With r²SCAN, we obtain for Mg3Ni2Fe7O15F in R3m a calculated bandgap of 0.82 eV.
With r2SCANh, we obtain for PdTiO4 in Cmmm a net spin moment of 0.00 μB/atom.
Calculations on RuHgCu2Se4 in P21/m with r2SCAN+rVV10 (remark: the magnetic order is undecided) yield a maximum local magnetic moment of 0.18 Bohr magnetons, a magnetization of 0.00 T, a magnitude of the spin polarisation of the Fermi-level density of states of 0.00 % and an energy advantage of parallel spin alignment over the best alternative arrangement of -2 meV per magnetic atom.
Calculations on Nb2Sr3O8 in C2/m (nonmagnetic calculation) with r2SCANh yield a calculated Eg (direct) of 5.85 eV and a mass density of 4.70 g/cc.
With r²SCAN, we obtain for Rh3TaSi in Pnma a formation energy of -0.57 eV per atom.
Calculations on YFeSi2 in Cmcm with PBEsol yield a modulus of rigidity (G) of 83 GPa and a Young's modulus E of 206 GPa.
With HSE06, we obtain for TaNa7O6 in R3 a calculated Eg (direct) of 4.44 eV and a bandgap calculated with spin–orbit coupling (SOC) of 4.36 eV.
With r2SCAN+U, we obtain for TlFeO4C in P21/c a mean atomic volume of 13.5 Å³/atom.
Calculations on Ni15Co8B6 in Fm-3m with r²SCAN yield a K0 of 237 GPa.
With r²SCAN, we obtain for the (10-14) surface of Cs2IF in R-3m a specific surface energy of 0.07 J/m².
With r²SCAN, we obtain for Tl2Sc3Pm3C2 in R-3m a mass density of 7.43 g/cc, an energy relative to the most stable decomposition products of 71 meV/atom and an electronic density of states at the Fermi level N(EF) of 0.12 per eV per atom.
With r²SCAN, we obtain for the Tc3Ca2O8(4 2 -1) surface in C2/m a specific surface energy of 1.24 J/m².
With r²SCAN, we obtain for Ni5Ba10O17 in C2/m a formation energy of -2.23 eV per atom.
Calculations on ZrSc3N in Cm with r²SCAN yield a mean atomic volume of 19.1 Å³/atom.
With r²SCAN, we obtain for Ti8Ni2SrKN12 in C2/m a modulus of rigidity (G) of 83 GPa and a Young's modulus E of 218 GPa.
Calculations on Ru2CaO5 in Pnma (nonmagnetic calculation) with r²SCAN yield a mean atomic volume of 11.1 Å³/atom.
Calculations on RuNiLaBaO6 in R3 with r2SCAN, by a search for non-collinear orders yield a total magnetization from a noncollinear calculation of 0.00 μB per formula unit.
With r²SCAN, we obtain for Mn7Nb2Hf4 in R-3m a K0 of 102 GPa.
Calculations on TcCrO4 in I41md with r²SCAN yield a mean atomic volume of 10.3 Å³/atom.
Calculations on NbCoTe2 in P21/c with r2SCAN+rVV10 yield a calculated bandgap of 0.00 eV.
With r²SCAN, we obtain for Pb5NiHo in Pm (remark: 4f moments left out) a net spin moment of 0.00 μB/atom.
Calculations on Fe4ZrSc in F-43m (double counting: fixed, bands: r2scan, kelvin: 600) with r2SCAN+DMFT at 600 K with a fixed double counting yield a proportion of states on the magnetic ions at the poorer edge of the DMFT band gap, defined as 0 if the gap is absent or set by a broad band of 0.00 %.
With r²SCAN, we obtain for In3Sc3N2O2F20 in P-1 a mass density of 3.73 g/cc, an energy relative to the most stable decomposition products of -3 meV/atom and a cohesive energy (E_coh) of 4.66 eV per atom.
Calculations on ScNbF7 in Imma with HSE06+D3 yield a formation energy of -3.52 eV per atom.
Calculations on Mn2Ti3H2 in I4/mmm with PBEsol yield a modulus of rigidity (G) of 38 GPa and a Young's modulus E of 107 GPa.
Calculations on the NiAs-type chromium monotelluride(10-10) surface with r²SCAN yield a specific surface energy of 0.47 J/m².
With r2SCAN+rVV10, we obtain for SmCs3Sb2 in P-43m (remark: 4f moments left out) a net spin moment of 0.00 μB/atom.
With r²SCAN, we obtain for MoCu2O5 in C2/m a maximum local magnetic moment of 0.63 Bohr magnetons, a magnetization of 0.00 T and an energy advantage of parallel spin alignment over the best alternative arrangement of -13.2 meV per magnetic atom.
With r²SCAN, we obtain for CrVTiC in P4/nmm a maximum local magnetic moment of 1.65 Bohr magnetons, a magnetization of 0.00 T and a magnitude of the spin polarisation of the Fermi-level density of states of 0.00 %.
With r²SCAN, we obtain for HfSrF6 in Fm-3m a K0 of 52 GPa.
With r²SCAN, we obtain for W3Sr in Pm-3n a mass density of 14.05 g/cc, an energy relative to the most stable decomposition products of 1714 meV/atom, a cohesive energy (E_coh) of 4.71 eV per atom and an electronic density of states at the Fermi level N(EF) of 1.10 per eV per atom.
With r2SCAN+rVV10, we obtain for AlScSe3 in Cmc21 (nonmagnetic calculation) a mean atomic volume of 24.9 Å³/atom.